4H-silicon carbide, B-Sc pair (B_Si–Sc_Si), 4H polytype, charge -1, spin 1/2, on the hexagonal site of Si and the quasi-cubic site of Si, about Cs symmetry, nucleus: Si with 4 C at 1.87 to 1.90 Å, 1.88 Å from the atom with the most spin, mean of 2 alike / DD-PBE0 on HSE06 geometries / net spin on the atom (in its Voronoi cell): 0.004 electrons
adsorbate-free GaAs(110), reaction Zn (adatom) + Ga (top layer) → Zn (top layer) + Ga (adatom) (incorporation of an adatom), surface supercell of 1.35 nm² / RPBE//r2SCAN+rVV10 (remark: not checked against measurements) / incorporation energy (negative if favourable): -0.19 eV
gas-phase dissociative ionization e⁻ + Si(NMe2) → Si + NMe2⁺ (rearranged) + 2 e⁻ / PBE0-D3(BJ)//ωB97X-D3(BJ) (remark: not checked against measurements) / thermochemical threshold energy at 0 K: 9.75 eV
HCOOH adsorbed on Ir(211) precovered with 1.6 (Cp) per nm², 1.82 nm² cell / r2SCAN+rVV10//rev-vdW-DF2 (remark: the same calculation in rev-vdW-DF2 missed its lab check on clean surfaces; the clean surface's cell may differ in width) / change in adsorption energy from the clean surface (positive if weaker): 0.06 eV
Cl on O's site in amorphous In-Zn oxide (In:Zn = 1:3), at an O site originally bonded to Zn at 1.98 Å, Zn at 2.03 Å, Zn at 2.04 Å, In at 2.06 Å / HSE06 (relaxed in HSE06) (remark: a learned potential made the glass; not checked against measurements; one site in one model) / Fermi level, counted upwards from the conduction band minimum, at which the ion takes two electrons and parts into a neutral O vacancy and a distant ion (charge +1): 0.49 eV
ferroelectric orthorhombic hafnia, La-vacancy pair (La_Hf–V_O), charge 0, spin 1/2, on the O site with 3 Hf at a mean 2.10 Å, about C1 symmetry, nucleus: La with 7 O at 2.30 to 2.82 Å, part of the defect, 3.68 Å from the atom with the most spin / r2SCAN on HSE06 geometries (remark: the electron may be partly the host's own) / net spin on the atom (in its Voronoi cell): 0.207 electrons
clean Cu(100), band of the symmetric N-C stretch of CH3 bonded to N (one mode per cell) at the reacting site after the step SiMe3(NMe2) → SiMe3* + NMe2*, simulation cell of 1.0 nm² / r2SCAN+rVV10 (remark: the product may have lower forms) / mean length of the stretching bonds: 1.463 Å / Cartesian force constant between the bond's two atoms (along the bond): 18.6 eV/Å²
breakdown of Mo(CH2CHCH2)(CO)2 already adsorbed on molybdenum (111) into Mo(CH2CHCH2)(CO)* and CO* / harmonic transition-state theory on RPBE//rev-vdW-DF2 / log10 of the forward rate constant in s⁻¹ (200 °C): 12.6 / log10 of the forward rate constant in s⁻¹ (300 °C): 12.7 / log10 of the forward rate constant in s⁻¹ (400 °C): 12.7